DFT results

crystal & symmetry & system & theory & result \\
\hline
cobalt vanadium silicide Co$_{2}$VSi & Fm$\bar{3}$m, No. 225 & - & r2SCAN & computed band gap E$_{g}$ 0.0 eV \\
Ba3ZrTi2O9 & Cm & - & r²SCAN+rVV10 & mass per unit volume 6.18 g/cm^3; signed distance to the hull of all other phases (positive above) 3 meV/atom; cohesive energy of the solid 6.75 eV atom⁻¹ \\
ScO(OH) & P6$_{3}$mc, No. 186 & no spin & r²SCAN+D4 & volume 10 Å3/atom \\
Y$_{2}$SBr$_{2}$ & R$\bar{3}$m, No. 166 & - & r²SCAN+rVV10 & majority-minus-minority spin polarisation of the current 0.0 %; root mean square Fermi velocity 4.34 10⁵ m/s; ω$_{p}$,min over all directions 0.22 eV; resistivity–MFP product 39.1 10⁻¹⁶ Ω m²; ρλ along the best axis 26.1 10⁻¹⁶ Ω m²; largest principal value of the plasma frequency tensor 3.11 eV \\
lithium bismuth sulfide LiBiS$_{2}$ & I4$_{1}$/amd, No. 141 & - & HSE06 & computed band gap E$_{g}$ 1.1 eV \\
CaPtAl$_{2}$ intermetallic & Cmcm, No. 63 & - & r2SCAN & solar absorptivity of a planar surface 41 %; plasmonic quality factor −ε$_{1}$/ε$_{2}$ at 532 nm 0.00; reflectance at 532 nm 45 %; daylight transmittance at a film thickness of 10 nm 38 %; 532 nm reflectivity contrast between light polarizations 4 points \\
KBi intermetallic & P4/mmm, No. 123 & - & r²SCAN, for the best-conducting or the mean polarisation & E$_{pl}$ of the lowest plasmon mode (best-conducting or average polarization) 3.65 eV \\
BaCu2O4 & I41/a & - & r2SCAN & mass per unit volume 5.87 g/cm^3; signed distance to the hull of all other phases (positive above) 42 meV/atom; cohesive energy of the solid 4.43 eV atom⁻¹ \\
NaLiSc2O4 & R-3m & - & HSE06 & computed E$_{g}$^dir 6.52 eV \\
Ba2GaAs2I & P-4m2 & - & r2SCAN & E$_{form}$ -1.2 eV atom⁻¹ \\
thorium chloride ThCl$_{3}$ & P6$_{3}$/m, No. 176 & no spin & r²SCAN+rVV10 & volume 26 Å3/atom \\
KBaBi & Pnma & - & HSE06+D3 & E$_{form}$ -0.9 eV atom⁻¹ \\